Computed values

- gas-phase reaction Ti(iBu)(NMe2)3 → Ti(NMe2)3 + iBu: PBE0-D3(BJ) interatomic distance from titanium to the carbon atom of the leaving ligand in the reactant 2.118 Å, total Mayer-Wiberg bond order to the leaving ligand 0.76, k<sub>rel</sub> (relaxed force constant) of the bond undergoing dissociation 168 N/m, q<sub>Bader</sub>(leaving ligand) in the reactant -0.54 e, D<sub>e</sub> to unrelaxed fragments 317 kJ mol⁻¹
- the gas-phase reaction TiCp2Et2 → TiCp2Et + Et: PBE0-D3(BJ) interatomic distance from titanium to the carbon atom of the leaving ligand in the reactant 2.168 Å, total Mayer-Wiberg bond order to the leaving ligand 0.78, k<sub>rel</sub> (relaxed force constant) of the bond undergoing dissociation 141 N/m, q<sub>Bader</sub>(leaving ligand) in the reactant -0.46 e, D<sub>e</sub> to unrelaxed fragments 230 kJ mol⁻¹